Computed values

Formula & Case & Theory & Remark & Segregation energy from the same defect in bulk MoSi2 (negative if bound) [eV] \\
\hline
diffusion of the interstitial O along the coincidence interface of tetragonal MoSi2(110) with Ti-terminated TiN(111) & 4:9 supercell match, relative rotation 0.1°, with the strain (0.9% and 0.6%) applied to TiN & DFT-PBEsol & the same calculation in r2SCAN missed its lab check; an idealized interface & -3.58 \\
diffusion of the pair of substitutional As and a vacancy on Si sites along the coincidence interface of tetragonal MoSi2(110) with Si-terminated 3C-SiC(111) & 4:9 supercell match, relative rotation 0.1°, with the strain (-2% and -2.3%) applied to SiC & RPBE & the same calculation in r2SCAN missed its lab check; an idealized interface & -0.86 \\